compound  system  functional  remark  classical capture barrier from the configuration-coordinate curves (electron capture at charge +3) [eV]
monoclinic HfO₂  silver interstitial defect, N↑ − N↓ equivalent to 0 μB at q = +3 and 1 μB at q = +2  DFT-HSE06  from an extrapolated curve; such barriers missed their lab check, and real ones can be far lower  2.21